{"formula": "cristobalite-type BAsO4", "case": "+2.4% biaxial strain in (110), no Poisson relaxation", "xc": "RS-DDH", "calculated band gap [eV]": 8.20}
{"formula": "Mg3BN3", "sg": "P4/mmm", "case": "-3% biaxial strain in the (001) plane", "xc": "N12-SX", "calculated band gap [eV]": 1.76}
{"formula": "orthorhombic LaAgOS", "sg": "Cmme", "xc": "PBE0", "calculated band gap [eV]": 3.30}
{"formula": "tetragonal TaFeRh2", "sg": "P4/mmm", "case": "at the lattice parameters of TaRuRh2", "xc": "HISS", "calculated band gap [eV]": 0.00}
{"formula": "monoclinic RbNaMgO2", "sg": "C2/c", "case": "biaxially strained by -1.5% in the (001) plane", "xc": "B3LYP", "calculated band gap [eV]": 4.61}
{"formula": "rhombohedral NaCaSeCl", "sg": "R3m", "xc": "HSE06", "calculated band gap [eV]": 3.72}
{"formula": "trigonal RbNaAsH", "sg": "P3m1", "case": "at the lattice parameters of CsNaAsH", "xc": "HSE06", "calculated band gap [eV]": 1.22}
{"formula": "tetragonal KBiF4", "sg": "I4_1/amd", "xc": "HSE06", "calculated band gap [eV]": 5.93}